According to LDA, triclinic AtS (space group P-1) (using the SeAt cell parameters) (remark: doubtful: it relaxed to a cell whose proportions differ from the given one's by over 8%; without LO-TO splitting) has a highest zone-center phonon of 425 cm-1.
At the r2SCAN level, ZrTaW2Ge2 (space group P4mm) (on the lattice of ZrTaV2Ge2) (remark: without LO-TO splitting) shows a highest zone-center phonon of 299 cm-1.
According to r2SCAN, orthorhombic Fe3Ga (space group Immm) (+1% axial strain in the [010] direction) (remark: without LO-TO splitting) has a highest zone-center phonon of 292 cm-1.
At the SevenNet-0 (machine-learned potential) level, hexagonal As2AuBa2In (space group P-6m2) (using the Ba2AgAuAs2 cell parameters) (remark: without LO-TO splitting) shows a highest zone-center phonon of 168 cm-1.
At the HSE06 level, TaRhAl (space group Imma) (on the lattice of TaCuAl) (remark: without LO-TO splitting) shows a highest zone-center phonon of 524 cm-1.
According to MEAM (force field), PdCu4 (space group I4/m) (remark: without LO-TO splitting) has a highest zone-center phonon of 210 cm-1.
According to PBEsol, monoclinic S4Te3Y4 (space group C2/m) (shear strain of +2.4% between the [100] and [010] directions) (remark: without LO-TO splitting) has a highest zone-center phonon of 322 cm-1.
At the r2SCAN level, rhombohedral MgO6Sc2Si (space group R-3) (remark: without LO-TO splitting) shows a highest zone-center phonon of 763 cm-1.